Simulation summary

Within transition-state theory on ωB97M-V//r2SCAN+rVV10, the etch step (*Si)3SiCl + HCl(g) → (*Si)2SiCl2 + *SiH (HCl breaking the Si-Si back bond) on Si(111) with one H on each top Si atom (1.15 nm² slab cell) (remark: r2SCAN+rVV10 missed its lab check on barriers; a higher saddle may lie on the way; a lower path may exist; other bonds change too) is found to have a log10 of the pseudo-first-order rate constant in s⁻¹ per free site, from the gas at 1 Torr and 25 °C of -31.0, a log10 of the pseudo-first-order rate constant in s⁻¹ per free site, from the gas at 1 Torr and 250 °C of -16.4, a log10 of the pseudo-first-order rate constant in s⁻¹ per free site, from the gas at 1 Torr and 600 °C of -8.5, a log10 of the surface reaction rate constant in s⁻¹ at 25 °C, from the adsorbed state of -24.5 and a log10 of the surface reaction rate constant in s⁻¹ at 250 °C, from the adsorbed state of -8.9.

The etch step (*O)2SiF2 + MeOH(g) → (*O)SiF2(OCH3) + *OH (MeOH breaking the Si-O back bond; once the site has reacted with 1 HF) on amorphous SiO$_{2}$ with a surface OH concentration of 4.1 × 10¹⁴ cm⁻² (reacting Si: initial d(Si-F) = 1.57, 1.58 Å, d(Si-O) = 1.59, 1.61 Å, 1.61 Å bond broken, 1.45 nm² supercell) was studied in transition-state theory on r2SCAN+rVV10 (remark: this method missed its lab check on barriers; a higher saddle may lie on the way; one patch of a glass that a learned potential made; one site of one small amorphous model; the surface is metastable, as it has a lower form), where its common logarithm of the rate in s⁻¹ per empty site for crossing the barrier from the gas at 1 Torr and 250 °C equals -4.4, its common logarithm of the rate in s⁻¹ per empty site for crossing the barrier from the gas at 1 Torr and 600 °C equals -1.9, its log10 k (k in s⁻¹, reaction from the adsorbed state, 25 °C) equals -11.3, its log10 k (k in s⁻¹, reaction from the adsorbed state, 250 °C) equals -1.4 and its log10 k (k in s⁻¹, reaction from the adsorbed state, 600 °C) equals 3.9.